monoclinic K₂SiO₂N₂H₄ (space group P2₁/c, No. 14) by DFT (r2SCAN) => average self-force constant of K 44 N/m, average self-force constant of Si 703 N/m, average self-force constant of O 248 N/m, average self-force constant of N 640 N/m, average self-force constant of H 258 N/m
Tb4FeGa6Ge6 (space group Im-3m) by DFT (r2SCAN) => average self-force constant of Tb 106 N/m, average self-force constant of Fe 91 N/m, average self-force constant of Ga 76 N/m, average self-force constant of Ge 92 N/m
LaSbO4 (space group P21/c) by DFT (r2SCAN) => average self-force constant of La 169 N/m, average self-force constant of Sb 602 N/m, average self-force constant of O 205 N/m
orthorhombic rubidium pentasulfide (Rb₂S₅) (space group P2₁2₁2₁, No. 19) by r2SCAN+rVV10 => average self-force constant of Rb 31 N/m, average self-force constant of S 134 N/m
orthorhombic Pd₅Mn₃ (space group Cmmm, No. 65) by DFT (r2SCAN) => average self-force constant of Mn 104 N/m, average self-force constant of Pd 130 N/m
Cu2HgSnSe4 (space group Pmn21) by r2SCAN+rVV10 => average self-force constant of Cu 65 N/m, average self-force constant of Hg 65 N/m, average self-force constant of Sn 172 N/m, average self-force constant of Se 124 N/m
tetragonal PdCuAgF₆ (space group P4₂nm, No. 102) by DFT (r2SCAN) => average self-force constant of Ag 116 N/m, average self-force constant of Cu 258 N/m, average self-force constant of Pd 241 N/m, average self-force constant of F 82 N/m
monoclinic Co₃LaO₆ (space group C2/m, No. 12) by r2SCAN+U => average self-force constant of La 156 N/m, average self-force constant of Co 508 N/m, average self-force constant of O 257 N/m
rhombohedral ZrMgN₂ (space group R-3m, No. 166) by DFT (r2SCAN) => average self-force constant of Mg 122 N/m, average self-force constant of Zr 309 N/m, average self-force constant of N 204 N/m
monoclinic ordered NbTe₀.₅S₁.₅ (space group Pm, No. 6) by r2SCAN+rVV10 => average self-force constant of Nb 227 N/m, average self-force constant of Te 136 N/m, average self-force constant of S 151 N/m
monoclinic V₂Ti₃O₉ (space group C2/c, No. 15) by r2SCAN+U => average self-force constant of Ti 295 N/m, average self-force constant of V 288 N/m, average self-force constant of O 208 N/m
monoclinic AlMn₂Ag₂S₆ (space group C2/m, No. 12) by DFT (r2SCAN) => average self-force constant of Ag 41 N/m, average self-force constant of Mn 151 N/m, average self-force constant of Al 128 N/m, average self-force constant of S 105 N/m